Simulation summary

According to optB88-vdW, the (100) surface of PdPtSi (C2/m, #12) (9.8 Å film) (remark: doubtful: it includes the strain energy of another functional's geometry) has a surface energy of 1.4 J/m².
As measured, HfO2 (phase not stated) has an electron affinity of 2.7 eV. According to PBEsol, the (010) surface of monoclinic HfO2 (P21/c) (10.3 Å film) has an electron affinity of 1.7 eV.